Simulation summary

CsTlZnF6 [#74] by DFT-r2SCAN => conduction-band effective mass 0.73 m_0
NaSb2F7·H2O [#14] by DFT-r2SCAN => conduction-band effective mass 2.30 m_0
Mg2PuN3 [#62] by DFT-r2SCAN => conduction-band effective mass 7.90 m_0
HfAuAl [#216] by DFT-r2SCAN => conduction-band effective mass 0.43 m_0
KAuH2 [#62] by DFT-r2SCAN => conduction-band effective mass 0.54 m_0
Ra2PdH6 [Cmce] by DFT-r2SCAN => conduction-band effective mass 0.52 m_0
Ca6Sb2AsP [P21/c] by r²SCAN+rVV10 => conduction-band effective mass 0.91 m_0
CuMoSbO6 [#102] by r²SCAN+U => conduction-band effective mass 2.20 m_0
K2Na3InO4 [#58] by DFT-r2SCAN => conduction-band effective mass 0.40 m_0
CuTi2O2(PO4)2 [#14] by DFT-r2SCAN => conduction-band effective mass 25.00 m_0
CaFeAs2O7 [#14] by r²SCAN+U => conduction-band effective mass 0.49 m_0
IrInH6 [C2] by r²SCAN+rVV10 => conduction-band effective mass 0.73 m_0
V3Mo(PO4)6 [P1] by r²SCAN+U => conduction-band effective mass 9.40 m_0
Na2TlIrCl8 [P2/m] by r²SCAN+rVV10 => conduction-band effective mass 1.30 m_0
AcUS4 [C2/c] by r²SCAN+rVV10 => conduction-band effective mass 3.80 m_0
C13H14ClNO2S2 [#4] by r²SCAN+rVV10 => conduction-band effective mass 11.00 m_0
Na2Cd2OsO6 [C2/m] by DFT-r2SCAN => conduction-band effective mass 0.75 m_0
LaCuMg2S4 [#63] by DFT-r2SCAN => conduction-band effective mass 0.54 m_0
GdSeCl [#59] by r²SCAN+rVV10 => conduction-band effective mass 6.10 m_0
titanium trifluoride [#65] by r²SCAN+U => conduction-band effective mass 2.00 m_0
C2H6Cl3O2Ta [#2] by r²SCAN+rVV10 => conduction-band effective mass 31.00 m_0
FeTeBr7 [#1] by r²SCAN+U+rVV10 => conduction-band effective mass 24.00 m_0
Fe2RuI8 [#12] by r²SCAN+U+rVV10 => conduction-band effective mass 4.30 m_0
Cs3KIn2Br6 [#12] by r²SCAN+rVV10 => conduction-band effective mass 0.85 m_0